Computed values

Calculations on Mo2TiB2 (space group #127) with r²SCAN yield a G-modulus of 204 GPa and a Young's modulus of 493 GPa.
Calculations on V5SiC2 (space group I4/mcm) with r²SCAN yield a G-modulus of 184 GPa and a Young's modulus of 446 GPa.
With r²SCAN+rVV10, we obtain for SrErF5 (space group P21/c) a G-modulus of 38 GPa and a Young's modulus of 99 GPa.
With r²SCAN, we obtain for VFeTe2 (space group #14) a G-modulus of 12 GPa and a Young's modulus of 30 GPa.